Simulation summary

compound & symmetry & method & electron effective mass [mₑ] \\
\hline
SrSbO3 & R3 & PBEsol & 1.12 \\